Computed values

DFT-r2SCAN gives CuMnRhO6 (P-31c) a shortest Mn–O distance of 1.87 Å, a shortest Rh–O distance of 1.94 Å and a shortest Cu–O distance of 2.01 Å.
DFT-r2SCAN predicts that CuZn2Ga6 (R3) has a shortest Cu–Ga distance of 2.47 Å and a nearest-neighbour Zn–Zn distance of 2.47 Å.
DFT-r2SCAN gives Ta5Ga2Si (I4/mcm) a nearest-neighbour Ga–Ga distance of 2.47 Å, a shortest Ta–Ga distance of 2.59 Å and a shortest Ta–Si distance of 2.72 Å.
r²SCAN+rVV10 predicts that C12H13N5O2 (P-1) has a shortest H–N distance of 1.00 Å, a shortest C–H distance of 1.08 Å, a shortest O–N distance of 1.28 Å, a shortest C–N distance of 1.30 Å, a shortest C–O distance of 1.32 Å and a nearest-neighbour C–C distance of 1.38 Å.
r²SCAN+rVV10 predicts that Ca3In2Sb4 (Pnnm) has a shortest In–Sb distance of 2.83 Å and a shortest Ca–Sb distance of 3.11 Å.
DFT-r2SCAN predicts that FrCuZrS3 (Cmcm) has a shortest Cu–S distance of 2.28 Å, a shortest Zr–S distance of 2.60 Å and a shortest Fr–S distance of 3.55 Å.
r²SCAN+rVV10 gives PdGa2Br4Cl4 (C2/m) a shortest Ga–Cl distance of 2.13 Å, a shortest Ga–Br distance of 2.41 Å and a shortest Pd–Br distance of 2.46 Å.
r²SCAN+rVV10 predicts that C11H10N2O (Cc) has a shortest C–H distance of 1.08 Å, a shortest C–O distance of 1.23 Å, a shortest C–N distance of 1.38 Å, a nearest-neighbour C–C distance of 1.39 Å and a nearest-neighbour N–N distance of 1.42 Å.
DFT-r2SCAN gives Mg16AgAl12 (R3m) a nearest-neighbour Al–Al distance of 2.67 Å, a shortest Mg–Ag distance of 2.79 Å, a shortest Mg–Al distance of 2.85 Å and a nearest-neighbour Mg–Mg distance of 3.00 Å.
r²SCAN+rVV10 predicts that Mg3SnTe4 (I-42m) has a shortest Mg–Te distance of 2.78 Å and a shortest Sn–Te distance of 3.08 Å.
DFT-r2SCAN predicts that CaZr4S8 (R-3m) has a shortest Zr–S distance of 2.57 Å and a shortest Ca–S distance of 2.80 Å.
DFT-r2SCAN predicts that SrYbH2Cl2 (P4mm) has a shortest Yb–H distance of 2.35 Å, a shortest Sr–H distance of 2.45 Å, a shortest Yb–Cl distance of 2.96 Å and a shortest Sr–Cl distance of 3.00 Å.
r²SCAN+rVV10 predicts that Y7PdBr12 (R-3) has a shortest Y–Pd distance of 2.68 Å and a shortest Y–Br distance of 2.86 Å.
r²SCAN+rVV10 predicts that AgSn2Sb2 (C2/m) has a shortest Sn–Sb distance of 2.94 Å and a shortest Ag–Sb distance of 2.97 Å.
r²SCAN+rVV10 gives In2SnBi (P4/mmm) a shortest In–Bi distance of 3.32 Å and a shortest In–Sn distance of 3.32 Å.
DFT-r2SCAN gives Th2Co7 (P63/mmc) a nearest-neighbour Co–Co distance of 2.44 Å and a shortest Th–Co distance of 2.84 Å.
r²SCAN+rVV10 gives Rb2IrBr2Cl4 (I4/mmm) a shortest Ir–Cl distance of 2.34 Å, a shortest Ir–Br distance of 2.46 Å and a shortest Rb–Cl distance of 3.49 Å.
DFT-r2SCAN predicts that La6Co2Zn (Immm) has a shortest La–Co distance of 2.51 Å and a shortest La–Zn distance of 3.05 Å.
r²SCAN+rVV10 gives La4GaBiO (Cmcm) a shortest La–O distance of 2.35 Å, a shortest La–Ga distance of 3.16 Å and a shortest La–Bi distance of 3.38 Å.
DFT-r2SCAN predicts that BaMg2PtGa (P4/mmm) has a shortest Pt–Ga distance of 2.44 Å, a shortest Mg–Pt distance of 2.56 Å and a shortest Ba–Mg distance of 3.53 Å.
DFT-r2SCAN gives Ag3ZnGa (C2/m) a nearest-neighbour Ga–Ga distance of 2.44 Å, a nearest-neighbour Zn–Zn distance of 2.58 Å, a shortest Ag–Ga distance of 2.69 Å and a shortest Ag–Zn distance of 2.70 Å.
r²SCAN+U gives Ac3FeGa2O9 (P-3m1) a shortest Ga–O distance of 1.96 Å, a shortest Fe–O distance of 2.00 Å and a shortest Ac–O distance of 2.79 Å.
r²SCAN+rVV10 gives Cs2KAs (P63/mmc) a shortest K–As distance of 3.39 Å and a nearest-neighbour Cs–Cs distance of 3.79 Å.
DFT-r2SCAN predicts that Mg6RhIr (Pmm2) has a nearest-neighbour Mg–Mg distance of 2.77 Å, a shortest Mg–Ir distance of 2.81 Å and a shortest Mg–Rh distance of 2.83 Å.
DFT-r2SCAN gives AgZnPS4 (I-4) a shortest P–S distance of 2.06 Å, a shortest Zn–S distance of 2.34 Å and a shortest Ag–S distance of 2.53 Å.
r²SCAN+rVV10 predicts that C4H9N9O5 (P-1) has a shortest H–N distance of 1.01 Å, a shortest C–O distance of 1.24 Å, a shortest O–N distance of 1.24 Å and a shortest C–N distance of 1.31 Å.
DFT-r2SCAN predicts that La4Ni5Cu2 (P2/m) has a nearest-neighbour Ni–Ni distance of 2.42 Å, a shortest Ni–Cu distance of 2.46 Å and a shortest La–Ni distance of 2.74 Å.
DFT-r2SCAN predicts that CaCu2As2 (I4/mmm) has a shortest Cu–As distance of 2.45 Å and a shortest Ca–As distance of 3.18 Å.
DFT-r2SCAN gives Y4Ru2Pd (R-3m) a shortest Y–Ru distance of 2.91 Å and a shortest Y–Pd distance of 2.98 Å.
r²SCAN+U predicts that KCrF4 (Cmcm) has a shortest Cr–F distance of 1.88 Å and a shortest K–F distance of 2.65 Å.
r²SCAN+rVV10 gives BaAsS2 (C2) a shortest As–S distance of 2.22 Å and a shortest Ba–S distance of 3.10 Å.
DFT-r2SCAN gives Sc2Mg2CuAu2Zn (P-4m2) a shortest Mg–Au distance of 2.82 Å, a shortest Mg–Cu distance of 2.82 Å, a shortest Sc–Au distance of 2.82 Å, a shortest Sc–Cu distance of 2.82 Å and a shortest Mg–Zn distance of 2.85 Å.